Computed values

We ran PBEsol on Ag₃CuNi₂Sn₂ [P4̄m2] (biaxially strained by +0.8% in the (001) plane) and found that its density of states within about 0.2 eV of the Fermi level is 0.434 states/eV per atom, its energy relative to the unstrained cell is 0.740 meV/atom and its mean in-plane stress, positive in tension is 0.439 GPa.
We ran PW91 on ordered PtGe₀.₅Si₀.₅ [Pmm2] and found that its density of states within about 0.2 eV of the Fermi level is 0.538 states/eV per atom and its mean Fermi velocity is 5.612 10⁵ m/s.
We ran r²SCAN on IrWO5 [Amm2] and found that its density of states within about 0.2 eV of the Fermi level is 0.236 states/eV per atom.
When ordered Ga₂S₁.₅Te₁.₅ [Immm] is calculated with r²SCAN, the density of states within about 0.2 eV of the Fermi level is 0.391 states/eV per atom.
When Ag₃Cu₂NiSn₂ [Amm2] (biaxially strained by -0.75% in the (010) plane) is calculated with LDA, the density of states within about 0.2 eV of the Fermi level is 0.408 states/eV per atom.
When MgTaHg₆ [P6̄m2] is calculated with r²SCAN, the density of states within about 0.2 eV of the Fermi level is 0.424 states/eV per atom.
We ran r²SCAN on IrAl₂ [Fm3̄m] and found that its density of states within about 0.2 eV of the Fermi level is 0.398 states/eV per atom and its mean Fermi velocity is 8.897 10⁵ m/s.
We ran LDA on a free-standing 2D crystal of WReS₂Te₂ and found that its density of states within about 0.2 eV of the Fermi level is 0.494 states/eV per atom.
We ran PBE on Nb₄C₃N [Pm3̄m] (remark: doubtful) and found that its density of states within about 0.2 eV of the Fermi level is 0.369 states/eV per atom.
We ran WC on Fe₂CoNi [Pmmm] and found that its density of states within about 0.2 eV of the Fermi level is 0.945 states/eV per atom, its mean Fermi velocity is 3.130 10⁵ m/s, its spin polarisation near the Fermi level is -60.04 % and its largest spin moment on one atom is 2.688 μB.
When CaZn₅ [P6/mmm] is calculated with LAK, the density of states within about 0.2 eV of the Fermi level is 0.315 states/eV per atom.
We ran PBEsol on PtNiGe [Pm] (-1% axial strain in the [001] direction) and found that its density of states within about 0.2 eV of the Fermi level is 0.274 states/eV per atom, its energy relative to the unstrained cell is 0.517 meV/atom and its uniaxial stress, positive in tension is -0.899 GPa.